First-principles data

When PbPdO2 [Imma] is calculated with r²SCAN, the pressure coefficient of the highest-frequency mode is 6.0 cm-1/GPa, the γi of the highest-frequency mode is 0.96, the lowest mode Grüneisen parameter γi, excluding modes below 50 cm-1 is 0.37 and the modulus of volume elasticity is 89 GPa.
When BiTiRuO6 [P312] is calculated with r2SCAN and HSE06 (remark: signs depend on the cell's orientation), the piezoelectric polarisation per unit strain, e14 is -0.57 C/m² and the piezoelectric polarisation per unit strain, e22 is 0.74 C/m².
We ran r²SCAN on the O 1s XPS peak of Gd2TiO5 [Pnma, #62] (reference: IrO2, in space group 136) and found that its core-level binding energy referenced to the VBM is 527.70 eV, its chemical shift of the core level is -2.30 eV, its initial-state core-level shift is -3.66 eV and its screening correction to the initial-state core-level shift is 1.37 eV.
We ran r²SCAN on LaHfF7 [P21] and found that its position of the strongest Raman peak is 632 cm⁻¹, its area percentage of the strongest Raman peak is 21, its Raman efficiency (strongest line) is 11 ×10⁻⁹ per cm per sr, its Raman efficiency (total) is 52 ×10⁻⁹ per cm per sr and its mean ε∞ is 2.19.
When La(HCO2)3 [R3m, #160] is calculated with r²SCAN, the maximum longitudinal piezoelectric coefficient e33* is 0.34 C/m², the largest longitudinal piezoelectric modulus d is 7.1 pC/N, the maximum shear piezoelectric charge constant is 13.8 pC/N, the magnitude of the hydrostatic piezoelectric strain constant is 2.4 pC/N, the highest longitudinal piezoelectric coefficient g is 99.6 mV m/N and the highest thickness coupling coefficient k_t² is 1.9 %.
We ran r²SCAN on PrNiGa [Pnma, #62] and found that its superconducting energy gap in the absence of 4f moments is 0.21 meV, its spread in the superconducting gap Δ (no 4f moments) is 41 %, its superconducting penetration depth λL (4f moments omitted) is 88 nm, its SC coherence length (4f electrons treated as nonmagnetic) is 190 nm, its electronic specific heat coefficient γ including electron-phonon enhancement is 6.6 mJ/(K² mol of formula units) and its Fermi-level density of states g(EF) summed over spin is 0.60 per eV per atom.
We ran r2SCAN+U on SrMn2CrF8 [Cmmm, #65] and found that its maximum phonon wavenumber is 521 cm⁻¹ and its highest LO phonon frequency at Γ is 521 cm⁻¹.
We ran r²SCAN on Na2LiIrO4 [P2/m, #10] (300 K) and found that its a-axis κph within one 100 nm crystallite is 3.0 W/mK, its b-axis lattice thermal conductivity of a single 100 nm grain is 11 W/mK and its lattice thermal conductivity along the c axis within a single 100 nm grain is 3.3 W/mK.
We ran r²SCAN on CaBe2P2 [P-3m1] (remark: without LO-TO splitting) and found that its top zone-centre optical mode is 526 cm⁻¹.
We ran r²SCAN on RhAs [Pnma] and found that its axial thermal expansivity (1/a)(da/dT) at 300 K is 8.9 ppm/°C, its axial thermal expansivity (1/b)(db/dT) at 300 K is 8.6 ppm/°C and its c-axis CTE at 300 K is 16.0 ppm/°C.
When CaBi2O4 [C2/m, #12] is calculated with r²SCAN, the high-frequency dielectric constant is 4.58, the vibrational part of the static dielectric constant is 21.5, the refr. index is 2.14, the birefringence Δn is 0.355, the below-bandgap Fresnel reflectance is 0.132 and the electronic polarizability is 15.8 Å³ per formula unit.
We ran r2SCAN+U on β-RbMnCl3·2H2O and found that its energy above the hull (EAH) is 0.0 meV per atom and its calculated density is 2.63 g/cc. Experimentally, it has a density of 2.6 g/cm³ (β, 293 K, flotation).
We ran r²SCAN on La3NiInS7 [P6_3, #173] and found that its La RMS displacement per axis at 0 K is 0.038 Å, its Ni RMS displacement per axis at 0 K is 0.049 Å, its In RMS displacement per axis at 0 K is 0.041 Å and its S RMS displacement per axis at 0 K is 0.053 Å.
When MoSI [F-43m] (at 300 K) is calculated with r²SCAN, the frequency below which phonons contribute 50% of κL is 49 cm⁻¹ and the frequency below which phonons contribute 90% of κL is 85 cm⁻¹.
When the Ca 2p XPS peak of dolomite-type CaSn(BO3)2 (reference: calcium, in space group 225) is calculated with r²SCAN, the core-level binding energy referenced to the VBM is 344.28 eV, the chemical shift of the core level is -1.92 eV, the initial-state core-level shift is -5.05 eV and the screening correction to the initial-state core-level shift is 3.13 eV.
When SrCa4Se5 [C2/m, #12] (300 K) is calculated with r2SCAN+rVV10, the frequency below which phonons contribute 50% of κL is 67 cm⁻¹ and the frequency below which phonons contribute 90% of κL is 128 cm⁻¹.